First-principles data

Compound & Space group & Case & Functional & Remark & Result \\
\hline
monoclinic Ga$_2$SrGeO$_6$ & C2/m, monoclinic & - & HSE & - & net magnetization 0.00 μ_B/atom \\
Th3Pt4Sb4 & I-42m & - & r2SCAN+rVV10 & - & formation energy per atom -0.97 eV/atom \\
rhombohedral YTlTe$_2$ & R-3m, rhombohedral & gap: own, wavelength: 2000, thickness: 500 & r2SCAN+rVV10 with independent particles and r2SCAN+rVV10's gap & - & IPA optical dielectric constant 9.31 \\
ScOI & Pmmn & - & r²SCAN & or more & m*$_e$ along the heaviest axis 50 m_0; hole effective mass in the heaviest direction 50 m_0 \\
cubic GaRbCs$_2$F$_6$ & Fm-3m, cubic & - & r²SCAN & without LO-TO splitting & highest phonon wavenumber at q = 0 (without LO–TO splitting) 532 1/cm \\
K2PtTe2 & Immm & temperature: 300 & Boltzmann equation in PET-MAD, on a structure that the potential relaxed and DFT didn't & - & Tr(κ$_L$)/3 at 300 K (BTE, ML interatomic potential) 1.91 W/(m·K); κ$_L$ along the highest-κ$_L$ direction (BTE, MLIP, 300 K) 3.97 W/(m·K); smallest principal value of the MLIP-based BTE lattice thermal conductivity tensor at 300 K 0.85 W/(m·K); ratio of largest to smallest principal lattice thermal conductivity at 300 K from the phonon Boltzmann equation with a machine-learnt potential 4.65; κ$_L$,avg (300 K, isotopically pure, BTE, MLIP) 1.92 W/(m·K); mode-averaged relative phonon linewidth ⟨Γ/ω⟩ (MLFF + BTE, 300 K) 3.7 % \\
orthorhombic ReMo$_2$SiC & Cmcm, orthorhombic & - & r²SCAN & - & computed band gap E$_g$ 0.00 eV \\
rhombohedral ordered SrSe$_{0.5}$S$_{0.5}$ & R-3m, rhombohedral & - & a calculation of effective masses (r2SCAN on HSE06's structure, without spin-orbit coupling) & - & energy separation between the VBM and the opposite-spin valence band edge 0.00 eV \\
hexagonal Zn$_2$Pd$_3$Sr & P6/mmm, hexagonal & - & r²SCAN & - & net magnetization 0.00 μ_B/atom \\
orthorhombic CdCl$_2$·H$_2$O & Pnma, orthorhombic & - & r2SCAN+rVV10 & - & computed E$_g$ (direct) 4.13 eV \\
orthorhombic ZrSiH & Cmcm, orthorhombic & - & r²SCAN & - & net magnetization 0.00 μ_B/atom \\
Ga2SiHSe2 & P-3m1 & - & r2SCAN+rVV10 & - & computed Kane energy at the minimum direct band gap 0.03 eV; computed absorption onset offset E$_{onset}$ − E$_g$ 0.62 eV \\
Mg5TlGa2 & I4/mcm & - & PBEsol, at 300 K with vibrations & - & vibrationally corrected PBEsol equilibrium volume at 300 K 21.66 A^3/atom \\
TlSbS2 & C2/c & - & r2SCAN+rVV10 & - & electron density-of-states effective mass 0.59 m_0; electron effective mass in the lightest direction 0.30 m_0; m*$_e$ along the heaviest axis 0.37 m_0; vertical energy gap from the conduction band edge to the next band up 0.45 eV; m*$_{DOS}$,h 1.03 m_0; smallest principal effective mass of holes 0.32 m_0 \\
tetragonal InY$_2$H$_2$ & I4/mmm, tetragonal & - & r²SCAN & - & r2SCAN electron-phonon resistivity at 300 K in the lowest-resistivity direction 20.33 μΩ cm; resistivity ratio of the least conductive to the most conductive direction at the r2SCAN level 1.68; Ziman resistivity ρ$_e$-ph at T = 77 K (r²SCAN) 4.48 μΩ cm; phonon-limited temperature coefficient of resistivity α (r2SCAN, 300 K) 0.371 % per K; Drude relaxation time at 300 K 14.1 fs; r2SCAN plasma frequency 3.84 eV \\
Sr2YPaO6 & Fm-3m & - & r²SCAN & or more & electron effective mass in the lightest direction 50 m_0; m*$_e$ along the heaviest axis 50 m_0 \\